Within HSE06, molybdenum at an interstitial site (Mo_i) in gallium(III) nitride (GaN) (charge +3, spin 3/2, about Cs symmetry, nucleus: N with 4 Ga at 2.02 to 2.07 Å and 1 Mo at 2.19 Å, 2.19 Å from the atom with the most spin, mean of 2 alike) is found to have a principal ¹⁴N hyperfine value (smallest in size) of -0.16 MHz, a principal ¹⁴N hyperfine value (middle in size) of 2.02 MHz, a principal ¹⁴N hyperfine value (largest in size) of 3.10 MHz and a core-polarization part of the isotropic ¹⁴N hyperfine coupling of -1.46 MHz.
Within LAK on r2SCAN geometries, an O atom (bonded to 2 In and 2 Zn; 3.97 Å from the defect) at interstitial H (charge +1; as a hydroxyl; nearest metals In at 2.6 Å, In at 2.7 Å, In at 2.8 Å, Zn at 3.0 Å and In at 3.1 Å) in amorphous InZnO_x (In/Zn = 1/1) (remark: such values missed their lab check; a learned potential made the glass) is found to have a quadrupole coupling C_Q of ¹⁷O of 2.91 MHz.
Within r2SCAN+rVV10, an iodine dopant on a sulfur site (I_S) in 3R-molybdenum(IV) sulfide (3a site, CN = 3 (Mo), d_avg = 2.40 Å) is found to have a distance from the I atom to its nearest neighbour, Mo (charge -1) of 2.82 Å and a displacement of the I atom from the lattice site (charge -1) of 0.51 Å.
Within harmonic transition-state theory on rev-vdW-DF2, the reaction Ru(CH2CHCHCH2)(PhEt)* → Ru(CH2CHCHCH2)* + PhEt* on Ru(10-15) precovered with 5.9 CO per nm² (1.69 nm² cell, PhEt: ethylbenzene) (remark: this method missed its lab check on clean surfaces' barriers; an adsorbed state may be short-lived; the saddle is mainly another motion than the bond's breaking; may be too fast, as any rise to the separated fragments isn't counted) is found to have a log10 of the forward rate constant in s⁻¹ (200 °C) of 10.6, a log10 of the forward rate constant in s⁻¹ (300 °C) of 10.8 and a log10 of the forward rate constant in s⁻¹ (400 °C) of 11.0.
The etch step *ZrBr + HBr(g) → *ZrBr-Br + H (on 1 O), where Br is shared with Zr (HBr splitting its H-Br bond; once the site has reacted with 1 HBr) on bare monoclinic ZrO2(001) (1.07 nm² cell) was studied in r2SCAN+rVV10 (remark: not checked against measurements; the surface is metastable, as it has a lower form), where its adsorption energy before reaction (negative if bound) equals -0.51 eV and its reaction energy (from the separated reactants to the product) equals -1.36 eV.
decomposition of adsorbed Hf(HI)NI to adsorbed HfNI and adsorbed HI on Hf/N-terminated HfN(100) was studied in rev-vdW-DF2 (remark: this method missed its lab check; a lower path, on which other bonds change too, may exist; freeing the products takes more than this barrier; the saddle is mainly another motion than the bond's breaking; a reactant or product has no intact minimum), where its activation barrier from the adsorbed reactant equals 0.32 eV.
Within PBEsol on HSE06 geometries, the lutetium–copper complex (Lu_Hf–Cu_i) in m-hafnium dioxide (charge -1, spin 1/2, about C1 symmetry, nucleus: O with 1 Cu at 1.96 Å, 2 Hf at 2.07 to 2.11 Å and 1 Lu at 2.22 Å, 1.96 Å from the atom with the most spin) (remark: this charge is never the stable one) is found to have an isotropic ¹⁷O hyperfine coupling a of -23.5 MHz, an axial ¹⁷O hyperfine coupling b (A∥ = a + 2b) of -12.0 MHz, a quadrupole coupling eQVzz/h of ¹⁷O of -2.70 MHz and a net spin on the atom (in its Voronoi cell) of 0.075 electrons.
Within r2SCAN on HSE06 geometries, the carbon–carbon complex (C_O–C_O) in α-aluminium oxide (charge -1, spin 1/2, about C1 symmetry, nucleus: O with 4 Al at 1.83 to 2.10 Å, 3.56 Å from the atom with the most spin) (remark: in a test radical the isotropic part was over 25% off the all-electron value) is found to have an isotropic ¹⁷O hyperfine coupling a of -10.9 MHz and an axial ¹⁷O hyperfine coupling b (A∥ = a + 2b) of -1.94 MHz.
Within r2SCAN on PBEsol geometries, randomly placed I atoms on Mo sites in cubic molybdenum (Mo) [Im-3m] (N_defects/N_sites = 6.0/100) is found to have a density of states at the Fermi level of 0.59 states/(eV atom).
Within r2SCAN, grain-boundary Ta in fcc Cu (Σ27 symmetric tilt, (115) plane, [1-10] axis) (solute coverage of one atom per 1.00 nm²) (remark: only its sign was checked against measurements) is found to have a Rice-Wang change in the work of separation per solute atom (negative if embrittling) (solute at its most stable site on either fracture surface) of 0.33 eV and a change in the work of separation per area (solute at its most stable site on either fracture surface) of 0.05 J/m².
An ordered monolayer of the amine C4H11N (R-NH2 → RNH2*, R = butyl) on bare tetragonal SrTiO3(001), TiO2-ended (4.95 molecules per nm², 3 per cell) was studied in r2SCAN+rVV10 on rev-vdW-DF2 geometries (remark: not checked against measurements), where its reaction energy per molecule (from the uncoated surface and the gas, negative if favourable) equals -1.41 eV.
Within HSE06 on r2SCAN geometries, an H atom (neighbours Zn at 1.60 Å (which has 3 O), Zn at 1.77 Å (3 O); nearest O at 2.62 and 2.81 Å) at interstitial H (charge -1; as H on metal; nearest metals Zn at 1.6 Å, Zn at 1.8 Å, Zn at 2.9 Å, In at 3.3 Å and Ga at 3.5 Å) in amorphous 1:2:1 indium-gallium-zinc oxide (remark: such values missed their lab check, which had only other elements; a learned potential made the glass; usually not the lowest form at this charge; includes a lasting rearrangement of the glass) is found to have a quadrupole coupling C_Q of ²H of 0.076 MHz and a field-gradient asymmetry η of 0.21.
Cd_i diffusion in hexagonal Ta2AlC [P63/mmc] was studied in optB86b-vdW on r2SCAN geometries (remark: not checked against measurements), where its migration barrier (within the (001) plane) equals 0.14 eV, its upper bound on the migration barrier (in all three dimensions) equals 10.98 eV and its solution energy at the highest saddle (against bulk Cd) equals 3.17 eV.
Si on Ga's site at the Ga core of the 30° Shockley partial in cubic gallium(III) phosphide (GaP) [F-43m] (Burgers vector 1/6⟨112⟩, line along ⟨110⟩, glide plane (111), core structure: glide set, with its core atoms paired along the line, one defect per 15.4 Å of line) was studied in r2SCAN (remark: this method missed its lab check in Si; includes the potential of a charged line, which depends on the cell), where its binding energy to the dislocation (positive if they attract, charge +1) equals 0.68 eV.
An O atom (bonded to 2 Ga and 1 Zn at 1.85 to 1.96 Å) in amorphous InGaZnO4 (cooled at 3 K/ps) (defect-free, quenched sample 6) was studied in HSE06 on r2SCAN geometries (remark: such values missed their lab check; a learned potential made the glass), where its quadrupole coupling C_Q of ¹⁷O equals 4.96 MHz.
Within r2SCAN, an O atom (bonded to 4 Zn; 3.79 Å from the defect) at an O vacancy (charge +2; the missing O was bonded to 4 Zn; nearest metals Zn at 2.3 Å, Zn at 2.4 Å, Zn at 2.6 Å, Zn at 3.3 Å and Zn at 3.4 Å) in amorphous GaZnO_x (Ga/Zn = 1/5) (remark: such values missed their lab check; a learned potential made the glass; the sign means little, as η is near 1) is found to have a quadrupole coupling C_Q of ¹⁷O of 1.04 MHz and a field-gradient asymmetry η of 0.95.